DFT results

crystal	case	theory	remark	ECN of In	maximum deviation of indium from its ideal crystallographic position [angstrom]	maximum deviation of oxygen from its ideal crystallographic position [angstrom]	average Li bond length [angstrom]	shortest nearest-neighbour bond length at Li sites [angstrom]	ECN of Li
indium-doped TiO2 anatase with interstitial lithium (2 In in place of Ti and 2 Li_int in 8 formula units)	lowest arrangement found, stress-free, space group P1	r2SCAN+rVV10	not checked against measurements	5.9	0.08	0.30	1.963	1.918	4.5